First-principles data

CuZnHgBS4 (I-4) (on the lattice of CuZnHgBSe4) was studied in r2SCAN meta-GGA, where its average electron effective mass equals 0.11 m0.